Q: What does DFT-r2SCAN give for the (111) surface of B-Ta2O5 (C2/c)?
A: The ionization potential (IP) is 7.62 eV.

Q: What does DFT-r2SCAN give for FeCo3Ge (R-3m)?
A: The mass density is 8.91 g cm⁻³, the formation energy with respect to competing phases is 30 meV atom⁻¹, the crystal binding energy relative to isolated atoms is 4.68 eV/atom and the density of states at the Fermi level is 0.35 per eV per atom.

Task: estimate the DFT-r2SCAN result for NbMo2O6 (No. 136).
Answer: K_0 225 GPa

Q: What does DFT-r2SCAN give for aluminum tantalate (AlTaO4) (No. 60)?
A: The enthalpy of formation is -3.21 eV/atom.